Calculated properties

r2SCAN meta-GGA gives an O atom (bonded to 2 In, 1 Ga and 1 Zn; 2.73 Å from the defect) at interstitial H (charge +1; as a hydroxyl; nearest metals Zn at 2.3 Å, Ga at 2.4 Å, Zn at 2.7 Å, In at 2.8 Å and Ga at 2.9 Å) in amorphous In-Ga-Zn oxide (In:Ga:Zn = 3:1:2) (remark: such values missed their lab check; a learned potential made the glass) a ¹⁷O quadrupole coupling constant (C_Q) of 3.46 MHz and a ηQ of 0.40.